{"compound": "Mg5AgSn4", "space_group": "P4/mmm, #123", "system": "neutral interstitial H atom, 40-atom host supercell", "method": "r²SCAN", "maximum host-atom displacement Δr_max [Å]": 0.219}
{"compound": "InAu2Sb", "space_group": "Pm, #6", "system": "Cd incorporated on the In sublattice, on 1 of 8 sublattice sites", "method": "r²SCAN", "mean density of states in a window of roughly ±0.4 eV centred on EF [states/eV per atom]": 0.384}
{"compound": "americium(III) oxychloride", "space_group": "P4/nmm, #129", "system": "(100) face, slab thickness = 7.9 Å", "method": "HSEsol", "remark": "doubtful", "electron affinity χ [eV]": 3.16}
{"compound": "scandium(II) oxide", "space_group": "R-3m, #166", "system": "Ta incorporated on the Sc sublattice (6-fold site), doped with 7.14% tantalum", "method": "r²SCAN0+SOC", "remark": "doubtful: the cell isn't fully relaxed", "computed widest DOS gap near the Fermi level EF [eV]": 0.792, "computed electronic gap between occupied and empty levels [eV]": 0.792}